{"formula": "gas-phase dissociative ionization e⁻ + GaMe2(CF3) → GaMe(CF3)⁺ + CH3 + 2 e⁻", "xc": "r2SCAN-D4//ωB97X-D3(BJ)", "remark": "not checked against measurements", "thermochemical threshold E_th(0 K) [eV]": 10.06}
{"formula": "the gas-phase ion-pair formation e⁻ + TiClBr3 → TiBr3⁺ + Cl⁻ + e⁻", "xc": "r2SCAN-D4//ωB97X-D3(BJ)", "remark": "not checked against measurements", "thermochemical threshold E_th(0 K) [eV]": 8.96}